Calculated properties

When Nb2CrRu in P4/mmm is calculated with DFT (r2SCAN), the real part of the relative permittivity at 633 nm is -3.4 and the imaginary part of the relative permittivity at 633 nm is 38.
We ran DFT (r2SCAN) on CaZn3Ga2 in C2/m and found that its real part of the relative permittivity at 633 nm is -2.6 and its imaginary part of the relative permittivity at 633 nm is 24.
When Hf4GeAs3 in P-3m1 is calculated with DFT (r2SCAN), the real part of the relative permittivity at 633 nm is -0.47 and the imaginary part of the relative permittivity at 633 nm is 17.
We ran DFT (r2SCAN) on LaScPt in P4/nmm and found that its real part of the relative permittivity at 633 nm is -3.1 and its imaginary part of the relative permittivity at 633 nm is 20.
When AgAu4Ga2 in C2/m is calculated with DFT (r2SCAN), the real part of the relative permittivity at 633 nm is -14 and the imaginary part of the relative permittivity at 633 nm is 22.
We ran DFT (r2SCAN) on Mg2NiSn2 in C2/m and found that its real part of the relative permittivity at 633 nm is 3.8 and its imaginary part of the relative permittivity at 633 nm is 20.
We ran DFT (r2SCAN) on Pd5Si in C2/m and found that its real part of the relative permittivity at 633 nm is -7.1 and its imaginary part of the relative permittivity at 633 nm is 16.
We ran DFT (r2SCAN) on HfTiCu in P4/mmm and found that its real part of the relative permittivity at 633 nm is 0.32 and its imaginary part of the relative permittivity at 633 nm is 30.
We ran r2SCAN+rVV10 on La2YMgO in P4/mmm and found that its real part of the relative permittivity at 633 nm is -7.4 and its imaginary part of the relative permittivity at 633 nm is 22.
We ran DFT (r2SCAN) on titanium monosulfide in I41md and found that its real part of the relative permittivity at 633 nm is 2.1 and its imaginary part of the relative permittivity at 633 nm is 17.
When BaAg2Si2 in P4/nmm is calculated with DFT (r2SCAN), the real part of the relative permittivity at 633 nm is -6.5 and the imaginary part of the relative permittivity at 633 nm is 9.6.
We ran DFT (r2SCAN) on Ti2MnCo3 in Cmmm and found that its real part of the relative permittivity at 633 nm is 19 and its imaginary part of the relative permittivity at 633 nm is 21.
When TaVMoRu in P4mm is calculated with DFT (r2SCAN), the real part of the relative permittivity at 633 nm is -1.0 and the imaginary part of the relative permittivity at 633 nm is 35.
When Pd6CuZn in P4/mmm is calculated with DFT (r2SCAN), the real part of the relative permittivity at 633 nm is -12 and the imaginary part of the relative permittivity at 633 nm is 18.
We ran DFT (r2SCAN) on Mg2Pd4Au3 in C2/m and found that its real part of the relative permittivity at 633 nm is -7.1 and its imaginary part of the relative permittivity at 633 nm is 17.
When CaMgAg in Cmcm is calculated with DFT (r2SCAN), the real part of the relative permittivity at 633 nm is -14 and the imaginary part of the relative permittivity at 633 nm is 8.6.